DFT results

amorphous ternary oxide containing gallium and zinc in a mole ratio of 5 to 1, Ga atom (with a share of the trapped electrons; neighbours O at 1.90, 1.91 and 1.97 Å; nearest metal Zn at 2.46 Å; 2.39 Å from the defect) at interstitial H (charge -1; as a hydroxyl; nearest metals Ga at 2.4 Å, Ga at 2.5 Å, Zn at 2.8 Å, Ga at 2.9 Å and Ga at 3.0 Å)
functional: DFT (r2SCAN)
remark: a learned potential made the glass; metals trap two of the electrons; includes a lasting rearrangement of the glass
excess s-electron population in the atomic sphere over that of the same atom in the absence of the defect: 0.17